Calculated properties

NiAg3 (Pm-3m); r²SCAN; minimum optical phonon frequency ω_min at the Γ point (imaginary modes negative): 111.5 cm⁻¹
tetragonal Sc2ZrZn (P4/mmm); GGA-PBEsol; minimum optical phonon frequency ω_min at the Γ point (imaginary modes negative): 123.8 cm⁻¹; ρ_ph(300 K) in the ab plane: 63.24 μΩ-cm; 300 K lattice-scattering resistivity along c: 84.05 μΩ-cm; EPC constant λ: 0.798; electron MFP at 300 K: 2.417 nm